| formula | symmetry | system | theory | remark | nitrogen-14 hyperfine interaction tensor eigenvalue closest to zero [MHz] | ¹⁴N HFC principal value A$_{ii}$ (second largest in magnitude) [MHz] | largest-magnitude principal component of the nitrogen-14 hyperfine interaction [MHz] | core spin-polarisation contribution to the ¹⁴N Fermi contact term [MHz] |
|---|---|---|---|---|---|---|---|---|
| h-BN | P63/mmc | Al on B's site next to N on B's site, at the measured lattice, charge -1, spin 1/2, about C1 symmetry, nucleus: N with 2 B at 1.41 to 1.42 Å and 1 Al at 1.80 Å, 3.6 Å from the atom with the most spin | HSE06 | this charge is never the stable one; a lower, rearranged state exists | 3.19 | 3.24 | 4.79 | -0.30 |
| wurtzite aluminum nitride | - | $\mathrm{Li_{Al}}$-$\mathrm{H_{i}}$ associate, charge +1, spin 1, about Cs symmetry, nucleus: N with 4 Al at 1.88 to 1.90 Å, 2.92 Å from the atom with the most spin, mean of 2 alike | HSE06 | the ground state is unsure | 0.02 | 0.03 | 3.34 | -1.01 |
| wurtzite gallium(III) nitride | - | $\mathrm{In_{Ga}}$-$\mathrm{F_{i}}$ associate, charge 0, spin 1/2, about C1 symmetry, nucleus: N with 4 Ga at 1.93 to 1.95 Å, 2.77 Å from the atom with the most spin | HSE06 | this charge is never the stable one | 6.24 | 6.28 | 14.0 | -2.38 |
| beta-Si3N4 | P63/m | Al on Si's site next to B on Si's site, charge -1, spin 1/2, about Cs symmetry, nucleus: N with 1 B at 1.59 Å and 2 Si at 1.73 Å, 2.58 Å from the atom with the most spin, mean of 2 alike | HSE06 | - | 3.14 | 3.17 | 8.42 | -1.51 |